Computed values

Calculations on SnTa₂MoS₆ [P6̄m2, No. 187] (wavelength: 633, thickness: 10) with DFT-r2SCAN yield a b* value of -10, a CIELAB chroma of 10, a total solar absorptance of a smooth, flat surface of 60 %, a luminous transmittance in daylight (10 nm film) of 51 %, a hyperbolic bandwidth of 0.25 eV and a reflectance difference between polarizations at 633 nm of 4 points.